DFT results

[DFT-HSE06] GeMoO4 (I4_1md, no. 109): enthalpy of formation = -1.7 eV per atom
[HSE06+D3] InCu2Se3 (Cc, no. 9): enthalpy of formation = -0.4 eV per atom
[r2SCAN+rVV10] SnSe3 (P21/m): enthalpy of formation = -0.2 eV per atom
[r2SCAN+rVV10] Mo5V6Ti (Cmmm, no. 65): enthalpy of formation = -0.1 eV per atom
[DFT-r2SCAN] Rh2CuTe4 (Fd-3m, no. 227): enthalpy of formation = -0.4 eV per atom
[DFT-r2SCAN] InAu4Mg (Cmmm, no. 65): enthalpy of formation = -0.3 eV per atom
[DFT-r2SCAN] Ni7Co3 (C2/m, no. 12): enthalpy of formation = 0.0 eV per atom
[DFT-r2SCAN] NiMnAs (P-62m, no. 189): enthalpy of formation = -0.4 eV per atom
[DFT-r2SCAN] CaIrSn (Pnma): enthalpy of formation = -0.6 eV per atom
[HSE06+D3] CuY3SiS7 (P6_3, no. 173): enthalpy of formation = -1.8 eV per atom
[DFT-r2SCAN] Al4Cu3Co (P4/mmm, no. 123): enthalpy of formation = -0.3 eV per atom
[DFT-HSE06] SnLa2Se (I4_1/amd, no. 141): enthalpy of formation = -1.6 eV per atom